First-principles data

Crystal; Case; Theory; Remark; ⁷¹Ga quadrupolar coupling constant C_Q [MHz]
InGaZnO4 (amorphous); "Ga atom (bonded to 4 O; 2.61 Å from the defect) at an O vacancy (charge +2; the missing O was bonded to 1 In and 2 Ga; nearest metals In at 2.1 Å, Ga at 2.6 Å, Ga at 2.7 Å, Ga at 2.8 Å and Zn at 3.0 Å)"; HSE06 on r2SCAN geometries; "such values missed their lab check; a learned potential made the glass; includes a lasting rearrangement of the glass"; 13.0